Calculations on Pd$_4$Cu$_5$Ge (palladium copper germanide) (P$\bar{1}$) with r2SCAN yield a 4p orbital population per Ge atom (occupied states) of 2.9 and an occupied Ge 4p band center relative to the Fermi level of -4.63 eV.
Calculations on Au3Sb2Te2 (P-1) with r2SCAN+rVV10 yield a 5d orbital population per Au atom (occupied states) of 9.6, an occupied Au 5d band center relative to the Fermi level of -4.71 eV, a 5s orbital population per Sb atom (occupied states) of 1.8, an occupied Sb 5s band center relative to the Fermi level of -9.28 eV, a 5p orbital population per Sb atom (occupied states) of 3.3 and an occupied Sb 5p band center relative to the Fermi level of -3.34 eV.
With r2SCAN+U, we obtain for K$_3$CuCd$_2$F$_9$ (potassium copper cadmium fluoride) (C2/m) a 2p orbital population per F atom (occupied states) of 5.8 and a mean energy of the filled fluorine 2p states measured from the valence band edge of -2.88 eV.
Calculations on K3UI2Br6 (C2/m) with r2SCAN+U yield a 3p orbital population per K atom (occupied states) of 6.0, a mean energy of the filled potassium 3p states measured from the valence band edge of -12.82 eV, a 6d orbital population per U atom (occupied states) of 2.5, a 5f orbital population per U atom (occupied states) of 2.7, a mean energy of the filled uranium 5f states measured from the valence band edge of -1.84 eV and a 5p orbital population per I atom (occupied states) of 5.7.
With r2SCAN, we obtain for BaRhAl4 (Pmma) a 5p orbital population per Ba atom (occupied states) of 5.9, an occupied Ba 5p band center relative to the Fermi level of -13.54 eV, a 4d orbital population per Rh atom (occupied states) of 8.5, an occupied Rh 4d band center relative to the Fermi level of -3.18 eV, a 3p orbital population per Al atom (occupied states) of 2.3 and an occupied Al 3p band center relative to the Fermi level of -3.04 eV.
With r2SCAN, we obtain for intermetallic Ca$_2$Cu$_4$Zn$_3$Ga (P$\bar{4}$m2) a 3d orbital population per Cu atom (occupied states) of 9.8, an occupied Cu 3d band center relative to the Fermi level of -3.17 eV, a 3d orbital population per Zn atom (occupied states) of 10, an occupied Zn 3d band center relative to the Fermi level of -7.44 eV, a 4s orbital population per Ga atom (occupied states) of 1.6 and an occupied Ga 4s band center relative to the Fermi level of -6.29 eV.
With r2SCAN, we obtain for AuRhSnSe$_3$ (gold rhodium tin selenide) (Cmcm) a 5p orbital population per Sn atom (occupied states) of 2.1, a 4p orbital population per Se atom (occupied states) of 4.4 and an occupied Se 4p band center relative to the Fermi level of -3.58 eV.
With r2SCAN, we obtain for V4ZnC2As (P-6m2) a 3d orbital population per V atom (occupied states) of 4.0, an occupied V 3d band center relative to the Fermi level of -2.68 eV, a 3d orbital population per Zn atom (occupied states) of 10, an occupied Zn 3d band center relative to the Fermi level of -6.98 eV, a 2p orbital population per C atom (occupied states) of 3.3 and an occupied C 2p band center relative to the Fermi level of -4.58 eV.
Calculations on intermetallic Y$_2$Th (R$\bar{3}$m) with r2SCAN yield a 4d orbital population per Y atom (occupied states) of 2.0, an occupied Y 4d band center relative to the Fermi level of -0.99 eV, a 6d orbital population per Th atom (occupied states) of 3.1, an occupied Th 6d band center relative to the Fermi level of -1.37 eV, a 5f orbital population per Th atom (occupied states) of 0.4 and an occupied Th 5f band center relative to the Fermi level of -0.64 eV.
Calculations on CaZr(AsO4)2 (C2/m) with r2SCAN yield a 2p orbital population per O atom (occupied states) of 5.0 and a mean energy of the filled oxygen 2p states measured from the valence band edge of -2.53 eV.
With r2SCAN, we obtain for intermetallic LaYPd$_4$Sn$_2$ (P$\bar{6}$m2) a 5d orbital population per La atom (occupied states) of 2.0, an occupied La 5d band center relative to the Fermi level of -2.45 eV, a 4f orbital population per La atom (occupied states) of 0.2, an occupied La 4f band center relative to the Fermi level of -2.26 eV, a 4d orbital population per Y atom (occupied states) of 1.9 and an occupied Y 4d band center relative to the Fermi level of -2.63 eV.
With r2SCAN, we obtain for intermetallic Ba$_3$Sr$_4$Ag$_4$ (Immm) a 5p orbital population per Ba atom (occupied states) of 6.0, an occupied Ba 5p band center relative to the Fermi level of -14.58 eV, a 4d orbital population per Ag atom (occupied states) of 9.9 and an occupied Ag 4d band center relative to the Fermi level of -4.89 eV.
With r2SCAN, we obtain for intermetallic Ag$_5$InSn (C2/c) a 4d orbital population per Ag atom (occupied states) of 9.8, an occupied Ag 4d band center relative to the Fermi level of -5.17 eV, a 5s orbital population per In atom (occupied states) of 1.4, an occupied In 5s band center relative to the Fermi level of -5.88 eV, a 5p orbital population per In atom (occupied states) of 2.5 and an occupied In 5p band center relative to the Fermi level of -3.29 eV.
With r2SCAN, we obtain for BaCuVS$_3$ (barium copper vanadium sulfide) (Cmcm) a 3p orbital population per S atom (occupied states) of 5.0 and an occupied S 3p band center relative to the Fermi level of -3.49 eV.
Calculations on CuRbAsCl$_6$ (C2) with r2SCAN+U+rVV10 yield a 4p orbital population per As atom (occupied states) of 2.2, a 3p orbital population per Cl atom (occupied states) of 5.5 and a mean energy of the filled chlorine 3p states measured from the valence band edge of -2.10 eV.
Calculations on RbNa2InBr6 (R3) with r2SCAN+rVV10 yield a 4p orbital population per Rb atom (occupied states) of 6.0, a mean energy of the filled rubidium 4p states measured from the valence band edge of -8.94 eV, a 5s orbital population per In atom (occupied states) of 0.9, a mean energy of the filled indium 5s states measured from the valence band edge of -5.13 eV, a 5p orbital population per In atom (occupied states) of 1.5 and a 4p orbital population per Br atom (occupied states) of 5.5.
With r2SCAN+U, we obtain for CsPuO$_5$C (P6$_3$/mmc) a 5p orbital population per Cs atom (occupied states) of 5.9, a mean energy of the filled cesium 5p states measured from the valence band edge of -6.77 eV, a 6d orbital population per Pu atom (occupied states) of 1.5, a mean energy of the filled plutonium 6d states measured from the valence band edge of -4.08 eV, a 5f orbital population per Pu atom (occupied states) of 5.0 and a mean energy of the filled plutonium 5f states measured from the valence band edge of -0.97 eV.
Calculations on Li₂Cu₂US₄ (C2/m, no. 12) with r2SCAN yield a 3d orbital population per Cu atom (occupied states) of 9.7, a mean energy of the filled copper 3d states measured from the valence band edge of -2.83 eV, a 6d orbital population per U atom (occupied states) of 2.5, a 5f orbital population per U atom (occupied states) of 2.9, a mean energy of the filled uranium 5f states measured from the valence band edge of -1.09 eV and a 3p orbital population per S atom (occupied states) of 4.8.
With r2SCAN+U, we obtain for Ce$_2$Th$_3$O$_9$ (cerium thorium oxide) (I$\bar{4}$m2) a 5d orbital population per Ce atom (occupied states) of 1.2, a mean energy of the filled cerium 5d states measured from the valence band edge of -4.57 eV, a 4f orbital population per Ce atom (occupied states) of 1.2, a mean energy of the filled cerium 4f states measured from the valence band edge of -0.54 eV, a 6d orbital population per Th atom (occupied states) of 1.3 and a mean energy of the filled thorium 6d states measured from the valence band edge of -5.16 eV.
With r2SCAN, we obtain for intermetallic Y$_3$Ni$_4$Sn$_2$ (C2/m) a 4d orbital population per Y atom (occupied states) of 2.1, an occupied Y 4d band center relative to the Fermi level of -2.30 eV, a 3d orbital population per Ni atom (occupied states) of 8.9, an occupied Ni 3d band center relative to the Fermi level of -1.85 eV, a 5s orbital population per Sn atom (occupied states) of 1.3 and an occupied Sn 5s band center relative to the Fermi level of -8.32 eV.
With r2SCAN, we obtain for BaNb$_2$O$_6$ (barium niobium oxide) (Pmma) a 5p orbital population per Ba atom (occupied states) of 5.9, a mean energy of the filled barium 5p states measured from the valence band edge of -11.04 eV, a 4d orbital population per Nb atom (occupied states) of 2.5, a mean energy of the filled niobium 4d states measured from the valence band edge of -3.86 eV, a 2p orbital population per O atom (occupied states) of 4.9 and a mean energy of the filled oxygen 2p states measured from the valence band edge of -2.37 eV.
With r2SCAN, we obtain for intermetallic Ti$_5$Mn$_4$Pt (P4/mmm) a 3d orbital population per Ti atom (occupied states) of 2.9, an occupied Ti 3d band center relative to the Fermi level of -1.91 eV, a 3d orbital population per Mn atom (occupied states) of 6.0, an occupied Mn 3d band center relative to the Fermi level of -1.72 eV, a 5d orbital population per Pt atom (occupied states) of 8.9 and an occupied Pt 5d band center relative to the Fermi level of -4.46 eV.
Calculations on intermetallic V$_3$Fe (Pm$\bar{3}$n) with r2SCAN yield a 3d orbital population per V atom (occupied states) of 4.0, an occupied V 3d band center relative to the Fermi level of -1.70 eV, a 3d orbital population per Fe atom (occupied states) of 6.8 and an occupied Fe 3d band center relative to the Fermi level of -2.21 eV.
Calculations on Ni5Pt2Cu2 (C2/m) with r2SCAN yield a 3d orbital population per Ni atom (occupied states) of 8.8, an occupied Ni 3d band center relative to the Fermi level of -2.11 eV, a 5d orbital population per Pt atom (occupied states) of 9.1, an occupied Pt 5d band center relative to the Fermi level of -3.82 eV, a 3d orbital population per Cu atom (occupied states) of 9.7 and an occupied Cu 3d band center relative to the Fermi level of -2.88 eV.
Calculations on Ca$_3$IrIn$_3$Ge$_2$ (calcium iridium indium germanide) (P$\bar{6}$2m) with r2SCAN yield a 4s orbital population per Ge atom (occupied states) of 1.5, an occupied Ge 4s band center relative to the Fermi level of -8.07 eV, a 4p orbital population per Ge atom (occupied states) of 3.6 and an occupied Ge 4p band center relative to the Fermi level of -1.89 eV.
Calculations on RbKOHCl (P2$_1$/m) with r2SCAN yield a 4p orbital population per Rb atom (occupied states) of 6.0, a mean energy of the filled rubidium 4p states measured from the valence band edge of -9.11 eV, a 3p orbital population per K atom (occupied states) of 6.0, a mean energy of the filled potassium 3p states measured from the valence band edge of -11.85 eV, a 2p orbital population per O atom (occupied states) of 5.2 and a mean energy of the filled oxygen 2p states measured from the valence band edge of -0.92 eV.
Calculations on Nb$_4$GeC$_2$As (P$\bar{6}$m2) with r2SCAN yield a 4d orbital population per Nb atom (occupied states) of 4.1, an occupied Nb 4d band center relative to the Fermi level of -3.56 eV, a 4s orbital population per Ge atom (occupied states) of 1.3, an occupied Ge 4s band center relative to the Fermi level of -8.98 eV, a 4p orbital population per Ge atom (occupied states) of 2.8 and an occupied Ge 4p band center relative to the Fermi level of -3.07 eV.
With r2SCAN+rVV10, we obtain for CuEuCeTeSe$_2$ (Cmcm) a 3d orbital population per Cu atom (occupied states) of 9.8, a mean energy of the filled copper 3d states measured from the valence band edge of -2.96 eV, a 5s orbital population per Te atom (occupied states) of 1.6, a mean energy of the filled tellurium 5s states measured from the valence band edge of -11.85 eV, a 5p orbital population per Te atom (occupied states) of 4.6 and a mean energy of the filled tellurium 5p states measured from the valence band edge of -3.42 eV.
Calculations on intermetallic AgAu$_4$ (I4/m) with r2SCAN yield a 4d orbital population per Ag atom (occupied states) of 9.9, an occupied Ag 4d band center relative to the Fermi level of -4.58 eV, a 5d orbital population per Au atom (occupied states) of 9.8 and an occupied Au 5d band center relative to the Fermi level of -4.27 eV.
With r2SCAN, we obtain for intermetallic Y$_3$Mg$_3$RhPt$_2$ (P$\bar{6}$2m) a 4d orbital population per Y atom (occupied states) of 2.1, an occupied Y 4d band center relative to the Fermi level of -2.50 eV, a 4d orbital population per Rh atom (occupied states) of 8.8, an occupied Rh 4d band center relative to the Fermi level of -2.34 eV, a 5d orbital population per Pt atom (occupied states) of 9.1 and an occupied Pt 5d band center relative to the Fermi level of -3.60 eV.
Calculations on Sr2MgGa3Al4 (P-4m2) with r2SCAN yield a 4s orbital population per Ga atom (occupied states) of 1.1, an occupied Ga 4s band center relative to the Fermi level of -6.97 eV, a 4p orbital population per Ga atom (occupied states) of 2.7, an occupied Ga 4p band center relative to the Fermi level of -3.05 eV, a 3p orbital population per Al atom (occupied states) of 2.4 and an occupied Al 3p band center relative to the Fermi level of -3.07 eV.
With r2SCAN, we obtain for Ta$_7$Ru$_6$B$_8$ (tantalum ruthenium boride) (P6/m) a 5d orbital population per Ta atom (occupied states) of 3.9, an occupied Ta 5d band center relative to the Fermi level of -3.93 eV, a 4d orbital population per Ru atom (occupied states) of 7.2, an occupied Ru 4d band center relative to the Fermi level of -3.54 eV, a 2p orbital population per B atom (occupied states) of 2.5 and an occupied B 2p band center relative to the Fermi level of -5.28 eV.